InScO3 in No. 148 by derived from r²SCAN and from AFQMC on cohesion (with the RPA's size correction) => volumetric cohesive energy from auxiliary-field quantum Monte Carlo 0.475 eV/Å³